Computed values

crystal  symmetry  system  theory  result  lab value
RbSc₂F₇  Cmmm  -  DD-PBE0  calculated E_g (direct) 11.52 eV  -
LuLiSTe  R3̄m  -  PBE0-1/3  calculated E_g (direct) 4.708 eV  -
CO2  P42/mnm  at 2 GPa  r2SCANh  calculated E_g (direct) 8.751 eV  -
YWN₃  Pm  +2.4% (001) biaxial strain, out-of-plane dimension fixed  B1WC  calculated E_g (direct) 2.152 eV  -
Mg₇Se₆Te  R3m  -  r2SCAN  calculated E_g (direct) 2.119 eV  -
tellurium disulfide  R3̄m  -  M08-HX  calculated E_g (direct) 2.941 eV  -
GaNbO4  Pnc2  -  vdW-DF-C09  calculated E_g (direct) 3.146 eV  -
MgCd₂S₂Se  I4̄m2  -  r2SCAN+rVV10  calculated E_g (direct) 1.821 eV  -
LT-TiPtGe  -  (110) in-plane biaxial strain of -1.5%  N12-SX  calculated E_g (direct) 2.574 eV  -
CsRbHCl  R3m  -  LC-ωPBE  calculated E_g (direct) 9.709 eV; VRH shear modulus G 6.61 GPa; E_VRH 16.63 GPa; single-crystal elastic constant C11 18.68 GPa; single-crystal elastic constant C12 6.94 GPa; single-crystal elastic constant C13 8.21 GPa  -
Cs₃Br₂Cl  Cmcm  -  HSE06  calculated E_g (direct) 5.499 eV  -
TiIrZnAl  F4̄3m  -  evGW@r2SCAN  calculated E_g (direct) 1.133 eV  -
BaMg₂Sb₂  I4/mmm  in the unit cell of BaMg₂Bi₂  sX-LDA  calculated E_g (direct) 1.034 eV  -
AgBiF₄  P4/mmm  -  PBEsol+D3(BJ)  calculated E_g (direct) 1.678 eV  -
Zn₂Ga₃AlO₈  R3̄m  (0001) in-plane biaxial strain of -3%  HSE06  calculated E_g (direct) 5.069 eV  -
Ag₂Ga₂SeSTe₂  C2  -  GW (G0W0 from r2SCAN)  calculated E_g (direct) 1.476 eV  -
Cs₂InGaH₄  Amm2  -  HSE06  calculated E_g (direct) 1.567 eV  -
CaTl₂I₄  C2/m  -  HSE06  calculated E_g (direct) 3.547 eV  -
NaLi2YP2  P-3m1  -  HSE06  calculated E_g (direct) 2.081 eV  -
GaAlB₂As₄  Amm2  -  HISS+SOC  calculated E_g (direct) 1.524 eV; hole effective mass m_h* harmonically averaged over directions 0.213 m₀  -
MgCd₅S₂Te₄  P3m1  at 3 gigapascals  GW (G0W0 from r2SCAN)  calculated E_g (direct) 1.242 eV  -
Ca2Au2SeTeF2  P4mm  -  vdW-DF  calculated E_g (direct) 0.467 eV  -
MgCd3Se4  R3m  -  LDA  calculated E_g (direct) 0.758 eV  -
Al5C3N  P63mc  +1% uniaxial strain along [11-20], other dimensions held  HSE06  calculated E_g (direct) 2.544 eV  -
RbKS₅  Cm  in the unit cell of RbKSe₅  r2SCAN  calculated E_g (direct) 1.611 eV  -
yttrium orthovanadate  I4₁/amd  (001) in-plane biaxial strain of -1.5%  TM  calculated E_g (direct) 2.971 eV  unstrained YVO4 (I41/amd): band gap = 3.8 eV
AlB₂N₃  P4̄m2  -  r2SCAN  calculated E_g (direct) 3.922 eV  -
BaSiF  R3̄m  -  M06-SX  calculated E_g (direct) 0.501 eV  -
AgRhO2  P63/mmc  on the lattice of AuRhO2  HSE06  calculated E_g (direct) 2.671 eV  -
LiBaAs  P4/nmm  -  HSE03  calculated E_g (direct) 0.674 eV  -
GeSi₅C₆  P31m  -  HISS  calculated E_g (direct) 3.701 eV  -
AuAlSe₂  I4̄2d  -  HSE06  calculated E_g (direct) 1.146 eV  -